Computed values

cubic BN (F-43m) with C on 3.12% of the N sites (2.7×10²¹ cm⁻³), periodic array of neutral dopants, at the undoped r2SCAN lattice, site symmetry -43m / r2SCAN (remark: not checked against measurements; another form is close in energy, and other methods may prefer it) / spin-orbit correction to the Fermi level's depth below the valence band maximum of the undoped host with rigid bands at the same hole density: 0.007 eV
I-substituted ZnTe (F-43m, Te-site dopant fraction 6.25%, dopant concentration 1.1×10²¹ cm⁻³), periodic neutral dopants, pristine r2SCAN+rVV10 cell / r2SCAN (remark: not checked against measurements) / shift of the Fermi level relative to the conduction band edge due to spin-orbit coupling (rigid-band undoped host, same electron count): -0.004 eV
F-43m InP containing 3.1×10²⁰ cm⁻³ of Hg_In defects (1.56% of In sites), periodic neutral dopants, pristine r2SCAN+rVV10 cell / r2SCAN (remark: not checked against measurements) / spin-orbit correction to the Fermi level's depth below the valence band maximum of the undoped host with rigid bands at the same hole density: 0.025 eV
Sn-substituted BP (F-43m, B-site dopant fraction 3.12%, dopant concentration 1.3×10²¹ cm⁻³), periodically repeated neutral dopants, lattice constants fixed at the undoped r2SCAN values / r2SCAN (remark: not checked against measurements) / shift of the Fermi level relative to the conduction band edge due to spin-orbit coupling (rigid-band undoped host, same electron count): 0.000 eV